polar dissociation of an isolated YCl₂(SH) molecule to YCl₂⁺ and SH⁻ by electron impact by ωB97M-V//ωB97X-D3(BJ) (remark: not checked against measurements) -> 0 K thermochemical threshold energy 8.35 eV